Calculated properties

hydroxyl-covered anatase TiO2(001) with a terminal OH density of 4.7 × 10¹⁴ cm⁻², Ti atom (in C3H9O3Ti; bonded to 3 O, and to 2 O of the surface) of the adsorbed product of the step O-H* + Ti(OMe)4 → O-Ti(OMe)3* + MeOH, areal coverage of 0.78 per square nanometer / HSE06 ΔSCF on r2SCAN+rVV10 geometries (remark: its lab check passed, but had no case like this; the real surface's full reconstruction is left out; the product may have lower forms; less sure for a transition metal in a compound) / Ti 2p3/2 core-level shift with respect to the substrate line -0.54 eV
bare (001) surface of C54-TiSi2, surface Ti atom (bonded to 8 Si, and to O and C of the adsorbate; level with the adsorbate-free surface's top heavy atom) beside reacted W(CO)6 (split into C6O5W (on Si and Ti) and O (on Si and Ti)), areal coverage of 0.64 per square nanometer / RPBE ΔSCF on r2SCAN+rVV10 geometries (remark: its lab check passed, but had no case like this; the thin slab distorts; the surface is metastable, as it has a lower form; other products may be lower) / Ti 2p3/2 core-level shift with respect to the substrate line 0.64 eV
clean TiN(100), surface Ti atom (bonded to 5 N, and to O of the adsorbate; 0.1 Å below the adsorbate-free surface's top heavy atom; one of 3 alike) beside intact adsorbed Si(OEt)4, areal coverage of 0.86 per square nanometer / RPBE ΔSCF on r2SCAN+rVV10 geometries (remark: its lab check passed, but had no case like this) / Ti 2p3/2 core-level shift with respect to the substrate line 0.12 eV